Within MACE-MPA-0 (machine-learned potential), CrRh2 (space group I4/mmm) is found to have an elastic modulus C44 of 129.2 GPa, a Poisson's ratio νH in the Hill approximation of 0.259, a longitudinal sound speed in the polycrystalline material of 5.931 km s⁻¹, a polycrystalline shear wave velocity of 3.384 km s⁻¹ and a Debye temperature from elastic constants of 469.5 K.
In3Al4As6Sb (space group Imm2) was studied in PET-MAD-S 1.6 (machine-learned potential), where its arithmetic mean of the Voigt and Reuss shear moduli equals 31.14 GPa, its modulus of elasticity (Hill average) equals 79.75 GPa, its Poisson's ratio νH in the Hill approximation equals 0.281, its Vickers hardness HV from an empirical formula equals 4.702 GPa, its longitudinal sound speed in the polycrystalline material equals 4.678 km s⁻¹ and its polycrystalline shear wave velocity equals 2.583 km s⁻¹.